Computed values

## Al7 As3 N1 P3 (space group No. 160)
WC results
remark: doubtful: the gap is so narrow that the bands may be inverted
conduction-band effective mass: 0.17 m₀

## O6 Pd2 Ra1 Sr1 (space group No. 156)
r2SCAN+D3(BJ) results
conduction-band effective mass: 3.42 m₀

## Ag1 Cl4 Li3 (space group No. 121)
PBEsol results
bulk elastic modulus: 27 GPa

## Li1 Ni2 P2 (space group No. 139), +3% (001) biaxial strain
r²SCAN results
wavenumber of the lowest-lying optical phonon at the Brillouin zone centre (negative if imaginary): 135.8 cm-1

## Cu2 Ga2 La1 Sc1 (space group No. 164), under 3 GPa
HSE06 results
density of states within about 0.2 eV of the Fermi energy: 0.402 states/eV per atom

## Ag1 Cl6 Cs2 Rh1 (space group No. 164), -2% (10-10) biaxial strain
r²SCAN results
theoretical energy band gap: 1.61 eV

## Cs2 S1 Se4 Te1 V2 (space group No. 1)
LDA results
remark: doubtful: it includes the strain energy of another functional's geometry
ΔEf: -0.83 eV atom⁻¹

## hexagonal Pd2Ge, +3% (0001) biaxial strain
SOGGA11 results
mean atomic volume: 15.7 Å^3/atom

## ordered Sn0.375Ge0.625 (space group No. 121)
HSE06 results
theoretical energy band gap: 0.00 eV

## Al2 N1 P1 (space group No. 160), -1.2% (0001) biaxial strain
LDA results
mean atomic volume: 14.4 Å^3/atom

## O1 Pd1 Rb2 Se1 (space group No. 44), [010], [001] shear strain component = +5.4%
r²SCAN results
wavenumber of the lowest-lying optical phonon at the Brillouin zone centre (negative if imaginary): 50.05 cm-1

## Ag1 Cu2 Ru1 (space group No. 156)
r²SCAN results
wavenumber of the lowest-lying optical phonon at the Brillouin zone centre (negative if imaginary): 60.32 cm-1

## Ag5 Ba2 La1 S1 Se5 (space group No. 8), +0.5% (010) biaxial strain
r²SCAN results
mean atomic volume: 26.3 Å^3/atom

## Fe1 Ni3 (space group No. 123), at the lattice parameters of FePt3
r²SCAN results
remark: doubtful
net magnetization: 0.23 μB/atom
measured: unstrained Fe1 Ni3 (Cu3Au type, Pm-3m): saturation moment per atom = 1.2 μB (0 K, ordered state)

## Mo1 N4 Ti2 V1 (space group No. 156)
LDA results
net magnetization: 0.00 μB/atom

## Fe1 In2 Ru1 Sc2 (space group No. 38), uniaxially strained by +2.4% along [100]
HSE06 results
wavenumber of the lowest-lying optical phonon at the Brillouin zone centre (negative if imaginary): 109.2 cm-1

## Al1 In2 Ir3 (space group No. 123), (001)-plane biaxial strain: +3.6%, cell clamped out of plane
LDA results
density of states within about 0.2 eV of the Fermi energy: 0.355 states/eV per atom

## Zr3S2Te4 (space group P3m1)
rVV10 results
lattice parameter along the a axis: 3.898 Å
c: 19.55 Å
density: 5.474 g/cm^3
mean NN distance: 2.782 Å

## As1 Ba1 Sb1 (space group No. 38)
PET-MAD-S 1.6 (machine-learned potential) results
ΔEf: -0.96 eV atom⁻¹

## Cs1 F6 Rb2 Rh1 (space group No. 225)
HSE06 results
density: 4.089 g/cm^3
mean NN distance: 2.330 Å
lattice parameter along the a axis: 9.457 Å
average distance from the Cs site to its 6 nearest neighbors: 2.755 Å

## Cd3Al3Bi3SeS2 (space group Cm)
PET-OMat-S (machine-learned potential) results
mean atomic volume: 30.5 Å^3/atom

## C1 Ga3 N3 Sn1 (space group No. 6)
PBEsol results
remark: doubtful: two programs disagree under PBEsol
isotropically averaged refractive index n(λ → ∞): 2.683

## MgZn5S4Te2 (space group Cm)
PBEsol results
wavenumber of the lowest-lying optical phonon at the Brillouin zone centre (negative if imaginary): 42.17 cm-1

## Bi1 O5 P1 (space group No. 15)
TM results
mean atomic volume: 13.7 Å^3/atom

## N1 Sc2 Zr1 (space group No. 71)
PET-OMAD-S (machine-learned potential) results
ΔEf: -1.04 eV atom⁻¹

## Cr1 O6 Sr2 Ta1 (space group No. 87)
PBEsol+SOC results
remark: not the ground state
largest atomic spin magnetic moment: 2.660 Bohr magnetons
maximum absolute m_orb over all atomic sites: 0.047 Bohr magnetons

## wurtzite AlN (space group P63mc), -3.6% biaxial strain in the (10-10) plane
PET-OMat-S+D3(BJ) (machine-learned potential) results
orientation-averaged phonon thermal conductivity at 300 K: 363.9 W/m-K
lattice thermal conductivity κ⊥ (normal to c) at 300 K: 365.2 W/m-K
lattice thermal conductivity parallel to c (300 K): 361.4 W/m-K
directionally averaged lattice thermal conductivity at 300 K without isotope scattering: 364.5 W/m-K
measured: unstrained AlN (P63mc): thermal conductivity = 170 W/(m K) (packaging ceramic), thermal conductivity = 285 W/(m K) (300 K); unstrained AlN (hexagonal, P63mc): thermal conductivity = 285 W/(m K)

## I1 Li6 O5 Sb1 (space group No. 216)
LDA results
ΔEf: -1.93 eV atom⁻¹

## S2 Se4 Zr3 (space group No. 164), at the lattice parameters of Pt3S2Se4
rVV10 results
theoretical energy band gap: 0.00 eV

## Cu3 Ir2 Pt1 (space group No. 187), at the lattice parameters of PtNi2Cu3
r²SCAN results
mean NN distance: 2.552 Å
average distance from the Ir site to its 12 nearest neighbors: 2.567 Å

## ordered Al0.25Ga0.75Se2 (space group No. 1)
HSE06+D3(BJ) results
theoretical energy band gap: 1.49 eV

## Cu1 Se2 Y1 (space group No. 156)
PBEsol results
ΔEf: -1.23 eV atom⁻¹